{"formula": "α-AlF3(01-12) with one added AlF3 unit", "case": "added Al atom (originally bonded to 5 F) carrying 2 CF3COO (the surface has 2 F fewer), 1.92 nm² cell", "xc": "r2SCAN+rVV10", "Bader charge of the Al atom [e]": 2.63, "Σq_Bader over the ligands [e]": -1.73, "outward relaxation of the Al atom [angstrom]": 0.49, "minimum bond length of the Al atom to the surface [angstrom]": 1.79, "number of bonds anchoring the aluminum atom to the surface that remain": 2}
{"formula": "alpha-diarsenic triselenide", "case": "Al at an interstitial site", "xc": "r2SCAN+rVV10", "Bader charge on Al for defect charge state q = -1 [e]": 2.10}
{"formula": "fluorinated α-Al2O3(0001), θ(F) = 10.2 nm⁻²", "case": "top Al atom (originally bonded to 3 F and 3 O) carrying 2 CF3COO (the surface has 2 F fewer), in a rebuilt form of the surface, 1.37 nm² cell", "xc": "r2SCAN+rVV10", "remark": "the surface has many rebuilt forms, and lower ones may exist", "Bader charge of the Al atom [e]": 2.61, "Σq_Bader over the ligands [e]": -1.73, "outward relaxation of the Al atom [angstrom]": 0.09, "minimum bond length of the Al atom to the surface [angstrom]": 1.76, "number of bonds anchoring the aluminum atom to the surface that remain": 4}